Simulation summary

LDA run on Au6Ag2In (C2/m), (100) surface, 8.7 Å film finished: electron work function = 4.97 eV
SCAN+rVV10 run on ScPd6Sn2 (P-62m), (10-10) surface, 6.5 Å film finished: electron work function = 4.71 eV
HSE06 run on BaPt4Al4 (I4/m), (100) surface, 8.7 Å film finished: electron work function = 4.24 eV
LDA run on Ca2Mg4Zn, thin film exposing the (0001) face, about 15 Å thick (on the ordered crystal's own axes), with Cd for the outermost Mg finished: electron work function = 4.12 eV
optB88-vdW run on ordered Ag2Te0.5Se2.5 (I4/m), (110) surface, 18.5 Å film finished: electron work function = 4.97 eV
HSE06 run on Y2SiS (I41/amd), (110) surface, 9.9 Å film finished: electron work function = 3.77 eV
HSE06 run on D022 TaNi3 (I4/mmm), (100) surface, 7.2 Å film finished: electron work function = 4.50 eV
WC run on ScGe (Pnma), (001) surface, 10.8 Å film finished: electron work function = 3.31 eV
vdW-DF run on BaNiZnAs2 (I-4m2), (100) surface, 4.1 Å film finished: electron work function = 4.10 eV
LDA run on MgLa3Y2 (P4/mmm), (101) surface, 10.6 Å film finished: electron work function = 3.24 eV
BEEF-vdW run on V5Mn6Ge (Cmmm), (010) surface, 6.0 Å film (remark: doubtful) finished: electron work function = 4.85 eV
LDA run on Cu6Zn (R-3), (10-11) surface, 12.7 Å film finished: electron work function = 4.71 eV
v2-sregTM run on MgAuSb (F-43m), (110) surface, 11.4 Å film finished: electron work function = 4.23 eV
EV93 run on PdCu5 (Cmmm), (100) surface, 7.3 Å film finished: electron work function = 4.02 eV
PBEsol run on CaPd2InGa, thin film exposing the (100) face, about 9 Å thick (on the ordered crystal's own axes), with Al for the outermost Ga finished: electron work function = 3.90 eV
PBEsol run on NiAuZn3 (P21/m), (010) surface, 3.7 Å film finished: electron work function = 3.87 eV